First-principles data

Task: estimate the PBEsol with a finer k-mesh on r2SCAN+rVV10 geometries result for a shorted capacitor of wurtzite Al0.67Sc0.33N (0001) on Mo(110) and under Ti-ended TiN(111) (8 cation planes thick, ordered alloy with zigzag chains of the rarer cation, bcc Mo and rock-salt TiN strained to fit the film, abrupt single-domain model, at the bottom electrode) (remark: the same calculation in r2SCAN+rVV10 missed its lab check; the top electrode is strained by up to 5.6%; includes any change in the interface's bonding).
Answer: change in the electron barrier on polarization switching (pointing away from the electrode minus toward it) -0.31 eV

Task: estimate the DD-PBE0 on HSE06 geometries result for a substitutional Au impurity adjacent to a substitutional Ge impurity in diamond cubic silicon (No. 227) (charge 0, spin 3/2, about C3v symmetry, nucleus: Si with 3 Si at 2.34 Å and 1 Au at 2.42 Å, 2.42 Å from the atom with the most spin, mean of 3 alike) (remark: the ground state is unsure; the isotropic part lacks core polarization).
Answer: isotropic ²⁹Si hyperfine coupling a -29.3 MHz and axial ²⁹Si hyperfine coupling b (A∥ = a + 2b) -10.3 MHz

Task: estimate the ωB97M-V//ωB97X-D3(BJ) result for gaseous YCp2(SiH3) (name: bis(cyclopentadienyl)(silyl)yttrium).
Answer: Y 4d share of the extra electron's orbital in the relaxed anion 46 %, Y 5s share of the extra electron's orbital in the relaxed anion 24 %, C 2p share of the extra electron's orbital in the relaxed anion 11 %, share of the extra electron's orbital in the relaxed anion that lies outside the free atoms' occupied shells 17 % and root-mean-square radius of the extra electron's orbital in the relaxed anion 2.5 Å

Q: What does rev-vdW-DF2 give for the band of the rock of NH2 bonded to Si (3 modes per cell) at the reacting site after the step N-H* + Hf(MeCp)2Me(OMe) → N-Hf(MeCp)2(OMe)* + CH4 on β-Si3N4(0001) with 6.0 NH2 and 6.0 NH per nm² (1.5 nm² cell) (remark: not checked against measurements; the product may have lower forms)?
A: The infrared intensity (per cell, field normal to the surface) is 2.9 km/mol.

Q: What does ωB97M(2) with measured sublimation enthalpies give for the reaction Cu(hfac)(vtms)(g) + 3/2 (CH3)3CNH2(g) → Cu(s) + 1/2 Hhfac(g) + vtms(g) + 3/2 CH3C(CH2)CH3(g) + 3/2 HCN(g) + CO(g) + 3 HF(g) (Hhfac: hexafluoroacetylacetone (enol), hfac: hexafluoroacetylacetonate, vtms: vinyltrimethylsilane, SiC5H12) (remark: the same calculation in ωB97M-V missed its lab check)?
A: The reaction enthalpy at 298 K is 2.93 eV.

Task: estimate the PBEsol on HSE06 geometries result for Pt at the Zr position in monoclinic zirconia (No. 14) (charge +2, spin 1, about C1 symmetry, nucleus: Zr with 7 O at 2.05 to 2.28 Å, 3.72 Å from the atom with the most spin) (remark: hardly checked against measurements for such a metal; a lower, rearranged state exists; the isotropic part lacks core polarization).
Answer: axial ⁹¹Zr hyperfine coupling b (A∥ = a + 2b) -1.25 MHz

Task: estimate the harmonic transition-state theory on optB88-vdW//rev-vdW-DF2 result for the reaction Al(Me-amd)(CH3)* → Al(CH3)* + Me-amd* on Al-terminated NiAl(100) (Me-amd: N,N'-dimethylacetamidinate) (remark: the same calculation in rev-vdW-DF2 missed its lab check on barriers).
Answer: log10 of the forward rate constant in s⁻¹ (200 °C) 5.1, log10 of the forward rate constant in s⁻¹ (300 °C) 6.6, log10 of the forward rate constant in s⁻¹ (400 °C) 7.6 and log10 of the backward rate constant in s⁻¹ (300 °C, per site at unit coverages) 3.7

Task: estimate the PBEsol at r2SCAN's lattice result for a vacancy of P next to interstitial H in zinc-blende GaP (F-43m) (charge +2, C3v symmetry).
Answer: bond length H-Ga (at the defect, 64-site cell, one k-point) 1.641 Å

Q: What does TASK on r2SCAN geometries give for Si-substituted GaSb (F-43m, Sb-site dopant fraction 6.25%, dopant concentration 1.1×10²¹ cm⁻³) (periodic impurity array (q = 0), undoped r2SCAN+rVV10 latt. params., w/o SOC) (remark: not checked against measurements)?
A: The shift of the valence band edge on doping (aligned at the host's cores) is 0.093 eV, the spectral weight kept by the valence band edge is 99 %, the share of the valence band edge on Si is 2.7 %, the shift of the conduction band edge on doping (aligned at the host's cores) is 0.113 eV, the spectral weight kept by the conduction band edge is 99 % and the share of the conduction band edge on Si is 2.3 %.

Q: What does RPBE at r2SCAN's lattice give for C at the O position adjacent to La at the Zr position in ordered Hf0.5Zr0.5O2 (No. 7) (polar orthorhombic phase, Hf and Zr in alternate (001) planes, charge +1, at a 4-fold site of O, C1 symmetry, local vibrational mode: the only one) (remark: its lab check passed, but had no case like this; the structure may be metastable in r2SCAN)?
A: The harmonic wavenumber is 852 cm-1.

Task: estimate the transition-state theory on PBEsol with r2SCAN+rVV10's prefactor result for a single Mo adatom at an A step (with a square microfacet) of Au(111) (remark: the same calculation in r2SCAN+rVV10 missed its lab check on barriers; the adatom is metastable, as it's lower once it enters or rearranges the surface).
Answer: rate per path of hopping along the step's foot (25 °C) 44 s⁻¹, rate per path of hopping along the step's foot (100 °C) 6800 s⁻¹, rate per path of hopping along the step's foot (250 °C) 2.1e+06 s⁻¹ and rate per path of hopping along the step's foot (400 °C) 5.2e+07 s⁻¹

Q: What does HSE06 on r2SCAN geometries give for an O atom (bonded to 4 In; 3.41 Å from the defect) at interstitial H (charge -1; as a hydroxyl; nearest metals In at 2.6 Å, In at 2.7 Å, In at 2.7 Å, In at 2.9 Å and In at 3.5 Å) in amorphous-phase In2O3 (remark: such values missed their lab check; a learned potential made the glass; it may ionize in a larger cell; metals trap two of the electrons, and in HSE06 such forms are almost never as stable as charge +1; includes a lasting rearrangement of the glass)?
A: The quadrupole coupling C_Q of ¹⁷O is -1.53 MHz.